Simulation summary

| Formula | Space group | Case | Theory | Result |
|---|---|---|---|---|
| wurtzite AlN | P6_3mc | boron-vacancy pair (B_Al–V_N), charge 0, spin 1/2, about Cs symmetry, nucleus: Al with 4 N at 1.88 to 1.91 Å, 2.87 Å from the atom with the most spin, mean of 2 alike, the higher in isotropic coupling's size of 2 such | HSE06 hybrid DFT | e²qQ/h of ²⁷Al 1.75 MHz; asymmetry parameter η 0.57; spin density integrated over the atom's Voronoi cell 0.017 electrons; local s-channel spin population (PAW-sphere projection) 0.004 electrons; integrated p spin density inside the atomic PAW sphere 0.004 electrons; Nd↑ − Nd↓ in the atom's PAW sphere 0.003 electrons |
| alpha-Al2O3 | R-3c | vanadium substituting for aluminum, charge -1, spin 3/2, about C3 symmetry, nucleus: Al with 6 O at 1.88 to 1.96 Å, 2.63 Å from the atom with the most spin | r²SCAN on HSE06 geometries | e²qQ/h of ²⁷Al 1.35 MHz; spin density integrated over the atom's Voronoi cell 0.006 electrons |